Q: What does r2SCAN+rVV10 on rev-vdW-DF2 geometries give for an ordered monolayer of the aminosilane C8H21NSi (O-H* + R-SiMe2(NMe2) → O-SiMe2R* + HNMe2, R = butyl) on hydroxylated monoclinic HfO2(-111) with 2.3 terminal and 2.3 bridging OH per nm² (Γ = 2.29 molecules nm⁻², 1/cell) (remark: this kind of calculation missed its lab check; such changes were mostly too negative)?
A: The ΔWF upon coating (vacuum-level offset, band bending not included) is -0.28 eV.

Task: estimate the rev-vdW-DF2 result for an ordered monolayer of the carboxylic acid C13H23F3O2 (R-COOH → RCOO* + ½ H2, R = 12,12,12-trifluorododecyl) on (110) face of bare tantalum (Γ = 3.26 molecules nm⁻², 1/cell) (remark: this kind of calculation missed its lab check; such changes were mostly too negative; a carboxylate has bent over, and binds through its carbon too).
Answer: change in work function after coating (Δφ) -0.67 eV

Task: estimate the BEEF-vdW on rev-vdW-DF2 geometries result for an ordered monolayer of the thiol C6HF5S (R-SH → RS* + ½ H2, R = pentafluorophenyl) on bare RuAl(110) (3.19 molecules per nm², 2 per cell) (remark: this kind of calculation missed its lab check; r2SCAN+rVV10's magnetism here may be an artefact; such changes were mostly too negative).
Answer: change in work function after coating (Δφ) 0.41 eV

Q: What does BEEF-vdW on rev-vdW-DF2 geometries give for an ordered monolayer of the carboxylic acid C13H23F3O2 (R-COOH → RCOO* + H*, R = 12,12,12-trifluorododecyl, H* on a surface anion) on unmodified GaN (10-10) surface (Γ = 3.04 molecules nm⁻², 1/cell) (remark: this kind of calculation missed its lab check; such changes were mostly too negative)?
A: The ΔWF upon coating (vacuum-level offset, band bending not included) is -0.69 eV.